First-principles data

1. triclinic MgNiW2O8 (P1): r2SCAN+U S_vib at 50 K 12 J/(mol K)
2. CrZn2Al8 (C2/m): r2SCAN with spin–orbit coupling μ_orb of Cr (spins ∥ [0.23 0 1]) -0.008 μ_B, orbital moment μ_L of Cr for b-axis magnetisation -0.008 μ_B
3. orthorhombic La3BO3N2 (Pnma), electrons: r2SCAN with spin–orbit coupling thermoelectric power (TEP) at 300 K with doping of 1e+21 per cubic centimetre -15 uV/K
4. tetragonal spinel Cu2GeO4: r²SCAN one-dimensional rms displacement of Cu atoms at 0 K 0.041 Å, one-dimensional rms displacement of Ge atoms at 0 K 0.035 Å, one-dimensional rms displacement of O atoms at 0 K 0.056 Å
5. In2O3 (Pbcn), N on O's site, site 8d at 0.15 0.39 0.4, in the growth that favours it most: r2SCAN with HSE06 band edges energy of formation for net charge 0 with the electron chemical potential at the VBM 2.92 eV, energy of formation for net charge -1 with the electron chemical potential at the VBM 5.03 eV
6. trigonal CuGaTe2 (P3m1), holes: HSE06 with spin–orbit coupling thermoelectric power (TEP) at 900 K with doping of 1e+18 per cubic centimetre -54 uV/K, thermoelectric power (TEP) at 900 K with doping of 1e+19 per cubic centimetre -48 uV/K, thermoelectric power (TEP) at 900 K with doping of 1e+20 per cubic centimetre 11 uV/K, thermoelectric power (TEP) at 900 K with doping of 1e+21 per cubic centimetre 67 uV/K
7. Cmc21 Bi2GeO5(110) on Pnma LaAsTe(100): r2SCAN+rVV10 with HSE06 band edges (remark: this method missed its lab check) CBM of the film relative to the substrate 0.11 eV
8. orthorhombic BaLaAl (Cmcm): r²SCAN avg. Bader vol. (Ba) 54.8 Å^3, avg. Bader vol. (La) 37.7 Å^3, avg. Bader vol. (Al) 33.6 Å^3
9. cubic TiCoIrAl (F-43m), 193Ir Mössbauer spectrum: r²SCAN quadrupolar splitting for Ir -0.13 mm/s, electric field gradient V_zz at Ir -0.87 ×10²¹ V/m², asymmetry parameter η of the Ir EFG tensor 0.00
10. triclinic HgAuO2 (P-1): r²SCAN electric field gradient V_zz at Hg -34.8 ×10²¹ V/m², asymmetry parameter η of the Hg EFG tensor 0.10, Hg quadrupolar coupling magnitude 326 MHz, highest Hg NQR frequency 163 MHz
11. rhombohedral Cs2NaPa3S8 (R3m): HSE06 calculated lowest direct bandgap 0.28 eV
12. tetragonal MnFe4B2P (I4/mcm): r2SCAN with spin–orbit coupling Mn orbital moment for magnetization along the c axis 0.020 μ_B, Fe orbital moment for magnetization along the c axis 0.043 μ_B, B orbital moment for magnetization along the c axis -0.001 μ_B, P orbital moment for magnetization along the c axis -0.003 μ_B, local orbital moment on Mn for spin quantisation along the a axis 0.015 μ_B, local orbital moment on Fe for spin quantisation along the a axis 0.039 μ_B
13. monoclinic K2Au2Se3 (C2/c): r2SCAN+rVV10 Au quadrupolar coupling magnitude 659 MHz, highest Au NQR frequency 329 MHz
14. I4/m Ti4O5(001) on I41md NbP(001): r2SCAN+rVV10 (remark: the work of separation and contact potential missed their lab checks) interface separation energy 1.83 J/m², CPD -2.50 eV
15. WSe2/PbBi2Te4 bilayer: r2SCAN+rVV10 with HSE06 band edges CBM of the top layer relative to the bottom layer 1.540 eV
16. orthorhombic CoPt2Zn (Pmmm): r2SCAN with spin–orbit coupling orbital moment μ_L of Pt for b-axis magnetisation 0.036 μ_B, Co orbital moment for magnetization along the c axis 0.049 μ_B, Pt orbital moment for magnetization along the c axis 0.040 μ_B